Simulation summary

TiTaO4 (I4_1md) (ion: Li, by: interstitial, directions: 1) was studied in a learned potential (on structures that it relaxed and DFT didn't), where its migration barrier for interstitial Li along the easiest path, by a learned potential equals 0.09 eV.